Simulation summary

formula  space group  method  result
Al2 In1 Ir2 Ni1 Ti3  Amm2  r2SCAN  bulk modulus B$_{0}$ 176 GPa
C$_{5}$H$_{3}$Ag$_{2}$N$_{3}$O$_{5}$  P2$_{1}$/c  r²SCAN+rVV10  shortest C–H distance 1.08 Å; shortest O–N distance 1.24 Å; shortest C–O distance 1.25 Å; shortest C–N distance 1.33 Å; shortest Ag–N distance 2.26 Å
eta-carbide Nb$_{3}$Cr$_{3}$C  -  r2SCAN  stiffness coefficient c$_{11}$ 433 GPa; stiffness coefficient c$_{12}$ 159 GPa; stiffness coefficient c$_{44}$ 131 GPa
Cs3 Np2 Pa1 S6  C2/m  r²SCAN+rVV10  E$_{f}$ -1.86 eV atom⁻¹